DFT results

## BeCdO2 in Pna21, T/K = 600
DFT-r2SCAN results
3rd-order/2nd-order force ratio in percent for thermal displacements with classical statistics: 23
four-phonon share of heat-carrying phonon scattering in per cent: 12
coherences' conductivity κC as a percentage of total lattice thermal conductivity: 20

## NiO4V in C2/m
r2SCAN+U results
r.m.s. amplitude of vibration of nickel parallel to the a axis at 298 K: 0.060 Å
Ni rms displacement from equilibrium along b, ⟨u_b²⟩^(1/2), at 298 K: 0.056 Å
rms vibrational amplitude of nickel in the c direction at 298 K: 0.072 Å
r.m.s. amplitude of vibration of vanadium parallel to the a axis at 298 K: 0.058 Å
V rms displacement from equilibrium along b, ⟨u_b²⟩^(1/2), at 298 K: 0.064 Å
rms vibrational amplitude of vanadium in the c direction at 298 K: 0.073 Å

## Nd2AlO3N in I4mm
DFT-r2SCAN results
static dielectric constant: 27.4

## Gd4Hf3O12 in P-1
DFT-r2SCAN results
r.m.s. amplitude of vibration of oxygen parallel to the a axis at 298 K: 0.074 Å
O rms displacement from equilibrium along b, ⟨u_b²⟩^(1/2), at 298 K: 0.075 Å
rms vibrational amplitude of oxygen in the c direction at 298 K: 0.080 Å

## BaCoO6Rh in P1
r2SCAN+U and HSE06 results
remark: signs depend on the cell's orientation
piezoelectric strain coefficient d21: 0.4 pC/N
piezoelectric strain coefficient d22: -0.7 pC/N
piezoelectric strain coefficient d23: 0.0 pC/N
piezoelectric strain coefficient d24: 0.0 pC/N
piezoelectric strain coefficient d25: 5.3 pC/N
piezoelectric strain coefficient d26: 0.6 pC/N

## O12Ru2Sr6Ti in C2/m
DFT-r2SCAN results
average phonon frequency ⟨ω⟩: 295 cm-1
Debye temperature from the mean phonon frequency: 567 K
widest gap in the phonon density of states: 50 cm-1
zero-point energy correction: 55.0 meV/atom
constant-volume specific heat capacity at 298 K: 0.446 kJ/(kg K)

## Ba2F2Te in I4/mmm, T/K = 300
r2SCAN+rVV10 results
phonon frequency at which cumulative κ_lat reaches 50% of the total: 52 cm-1
phonon frequency at which cumulative κ_lat reaches 90% of the total: 104 cm-1

## CaHf2O8W in Cmmm
DFT-r2SCAN results
frequency of the strongest IR mode: 208 cm-1
highest infrared intensity among the vibrational modes: 2910 km/mol
total infrared intensity: 17706 km/mol
highest polar LO phonon frequency: 811 cm-1